Simulation summary

Crystal & Space group & Case & Theory & Remark & Result \\
\hline
BiAuOS & Cmme & - & PBEsol & - & bulk modulus B 91 GPa \\
Cd4Zn2S3Se3 & P3m1 & - & MACE-MPA-0 (machine-learned potential) & - & c$_{44}$ 13.92 GPa; Poisson's ratio (Voigt–Reuss–Hill average) 0.347; speed of sound (longitudinal, polycrystalline) 3.806 km s⁻¹; aggregate shear-wave velocity V$_S$ 1.845 km s⁻¹; Debye temperature from elastic wave velocities 208.2 K \\
SnGe7C4 & P3m1 & - & GFN1-xTB (tight binding) & - & volume per atom 16.5 A^3/atom \\
VScB$_4$ & Immm & - & LDA & - & DOS near E$_F$ (about ±0.2 eV) 0.188 states/eV per atom \\
MnCrNb$_2$ & Fm$\bar{3}$m & -2% uniaxial strain along [001] & LDA & - & DOS near E$_F$ (about ±0.2 eV) 0.790 states/eV per atom; Fermi-surface average of v$_F$ 4.063 10⁵ m/s; strain energy per atom 6.887 meV/atom; uniaxial stress σ (positive in tension) -7.877 GPa \\
Ca$_2$SiO$_4$ & Fddd & - & HSE06 & - & computed E$_{gap}$ 6.00 eV \\
Ga & Cmcm & - & LDA & - & DOS near E$_F$ (about ±0.2 eV) 0.346 states/eV per atom; Fermi-surface average of v$_F$ 14.10 10⁵ m/s \\
GaInCdSe$_2$Te$_2$ & C2 & +1.2% uniaxial strain along [001] & PBEsol & without LO-TO splitting & highest Γ-point phonon frequency 236 1/cm \\
Ni2Cu2Al & I4/mmm & +2% biaxial strain in the (001) plane & PET-OMat-S (machine-learned potential) & - & strain energy per atom 0.910 meV/atom; average in-plane normal stress (+ tensile, − compressive) 0.743 GPa \\
IrTiSc & P$\bar{6}$2m & - & HSE06 & without LO-TO splitting & highest Γ-point phonon frequency 336 1/cm \\
CdZn3S4 & P-4m2 & - & HSE06 & - & volume per atom 21.2 A^3/atom \\
NbVAs$_2$P$_2$ & Cm & - & PET-OMAD-S (machine-learned potential) & - & formation enthalpy -0.60 eV atom⁻¹ \\
Tl3InH4S4 & P1 & - & rVV10 & - & crystal density 5.020 g/cm^3; ⟨d$_{NN}$⟩ 1.977 Å; unit-cell parameter a 4.037 Å; unit-cell edge length b 7.003 Å; cell parameter along the c axis 10.76 Å; average distance between In and its 4 nearest neighbours 2.617 Å \\
K$_2$TiF$_4$Cl$_2$ & C2/m & - & LDA & doubtful & hole conductivity effective mass (directional harmonic mean) 3.471 m_e \\
PdZnSb2 & P-3m1 & - & HISS & - & DOS near E$_F$ (about ±0.2 eV) 0.317 states/eV per atom; Fermi-surface average of v$_F$ 6.963 10⁵ m/s \\
MoAgNi2 & I-4m2 & on the lattice of MoRuNi2 & WC & - & net spin moment 0.00 μB/atom \\